Simulation summary

Sc<sub>2</sub>SbTe (space group No. 194), (10-11) surface plane, outermost layer half a layer of Sb, subsurface Te by r²SCAN+rVV10 => electron work function 4.25 eV
cobaltite (cobalt sulfarsenide), (001) surface plane, outermost layer As, subsurface Co by r2SCAN meta-GGA => electron work function 5.04 eV
V<sub>5</sub>Ge<sub>3</sub> (vanadium germanide) (space group No. 193), (10-10) surface plane, outermost layer Ge, subsurface V by r2SCAN meta-GGA => electron work function 4.83 eV
YRh2GeSi (space group I4mm), (101) surface, ending in Rh over Si by r2SCAN meta-GGA => electron work function 4.81 eV